Calculations on CaRu2S5O (Cm) with HSE06 yield a calculated band-gap energy of 0.00 eV.
Calculations on a (100)-oriented surface of TiNi5Cu2 (I4/mmm) (t_film = 9.0 Å) with r2SCAN+rVV10 yield a calculated band-gap energy of 0.00 eV.
Calculations on a (100)-oriented surface of Y3Pd2 (P4/mbm) (t_film = 7.7 Å) with HISS yield a calculated band-gap energy of 0.00 eV.
With HSE06, we obtain for the (100) surface of Pd3AuIn (Cmcm) (4.6 Å film) a calculated band-gap energy of 0.00 eV.
With PBEsol+DMFT, we obtain for a (100) film of BaPdInSn2 (about 10 Å thick (on the ordered crystal's own axes), with Cd for the outermost In) a calculated band-gap energy of 0.00 eV.
Calculations on a (11-20)-oriented surface of TbTlSe2 (R-3m) (t_film = 6.2 Å) with PBEsol (remark: doubtful: the gap is so narrow that the bands may be crossed or inverted) yield a calculated band-gap energy of 0.04 eV.
Calculations on the (100) surface of Ca4Mg (I4/m) (9.6 Å film) with HSE06 yield a calculated band-gap energy of 0.00 eV.
With r2SCAN, we obtain for a (0001)-oriented slab of RhPd (approximately 9 Å in thickness, {0001}-oriented in the parent hexagonal frame, gold in place of the outermost palladium) a calculated band-gap energy of 0.00 eV.